When Ca₂Ga₃Al (Cm) is calculated with HSE12, the electronic density of states near the Fermi level (within about 0.2 eV) is 0.238 states/eV per atom.

When MoCo (P4/mmm) (+1% biaxial strain in the (001) plane) is calculated with HSE06, the electronic density of states near the Fermi level (within about 0.2 eV) is 0.408 states/eV per atom, the Fermi velocity averaged over the Fermi surface is 8.453 10⁵ m/s, the strain energy is 4.564 meV atom⁻¹ and the mean in-plane stress σ∥ (positive = tensile) is 5.958 GPa.

We ran PBEsol on NiCu₅ (P6̄m2) and found that its electronic density of states near the Fermi level (within about 0.2 eV) is 0.467 states/eV per atom, its directionally averaged bare plasma frequency is 6.827 eV, its bare in-plane plasma frequency ωp,ab is 7.281 eV, its Drude ħω_p (c-axis component) is 5.812 eV, its orientationally averaged ρλ figure of merit is 7.276 10⁻¹⁶ Ω m² and its product of resistivity and electron mean free path in the ab plane is 6.183 10⁻¹⁶ Ω m².

When NbSi₂C₃ (P3m1) is calculated with vdW-DF, the electronic density of states near the Fermi level (within about 0.2 eV) is 0.506 states/eV per atom.

When Sc2IrSn (P4/mmm) is calculated with HSE06, the electronic density of states near the Fermi level (within about 0.2 eV) is 0.386 states/eV per atom.

When TaRu₅ (P6̄2m) is calculated with OFR2, the electronic density of states near the Fermi level (within about 0.2 eV) is 1.038 states/eV per atom.

We ran r²SCAN on VTi₂SiC₄ (P3m1) and found that its electronic density of states near the Fermi level (within about 0.2 eV) is 0.412 states/eV per atom.

We ran PBEsol on Ga₄PNSb₂ (Amm2) and found that its electronic density of states near the Fermi level (within about 0.2 eV) is 0.323 states/eV per atom.

When Rh₂ZnGa (P4/mmm) is calculated with r²SCAN, the electronic density of states near the Fermi level (within about 0.2 eV) is 0.264 states/eV per atom and the Fermi velocity averaged over the Fermi surface is 7.500 10⁵ m/s.

When AlB2-type zirconium boride (P6/mmm) ([0001]–[11̄00] shear strain: +3%) is calculated with SCAN, the electronic density of states near the Fermi level (within about 0.2 eV) is 0.104 states/eV per atom, the strain energy is 7.423 meV atom⁻¹ and the shear component of the stress tensor is 7.774 GPa.

We ran r2SCAN+D4 on rhombohedral elemental bismuth (under biaxial strain of +1.6% in the (112̄0) plane) and found that its electronic density of states near the Fermi level (within about 0.2 eV) is 0.088 states/eV per atom.

We ran OFR2 on Nb₅W (C2/m) and found that its electronic density of states near the Fermi level (within about 0.2 eV) is 1.222 states/eV per atom.